{"formula": "Pd2Ni4ZnCd5", "sg": "#139", "xc": "PBEsol+DMFT", "calculated band gap [eV]": 0.00}
{"formula": "Zr2AlSi2", "sg": "#71", "xc": "LDA", "density of states within about 0.2 eV of the Fermi level [states/eV per atom]": 0.428}
{"formula": "PbSnSeS", "sg": "Pmm2", "case": "+2% biaxial strain in the (100) plane", "xc": "AM05", "volume [Å³ per atom]": 27.2}
{"formula": "Fe2Ga3", "sg": "#164", "xc": "PBEsol+DMFT", "largest lasting moment of a d shell in the paramagnet [μB]": 1.355, "largest instantaneous moment of a d shell [μB]": 2.093, "mass enhancement of the quasiparticles": 3.248}